Calculated properties

| crystal | symmetry | theory | calculated band gap [eV] |
|---|---|---|---|
| CuSbPCl | P3m1 | GW (G₀W₀@PBE) | 0.60 |